{"formula": "low-density a-InGaZnO4 (ρ = 5.24 g/cm³)", "case": "O atom (neighbours Ga at 2.05 Å (which has 5 O), In at 2.16 Å (5 O), In at 2.21 Å (4 O), In at 2.23 Å (5 O); 2.44 Å from the defect) at an O vacancy (charge 0; the missing O was bonded to 2 In and 1 Ga; nearest metals In at 2.4 Å, In at 2.5 Å, Ga at 3.1 Å, Ga at 3.4 Å and In at 3.5 Å)", "xc": "HSE06 on r²SCAN geometries", "remark": "such values missed their lab check; a learned potential made the glass", "¹⁷O quadrupole coupling C_Q (eQV_zz/h) [MHz]": 1.13, "quadrupolar asymmetry": 0.58}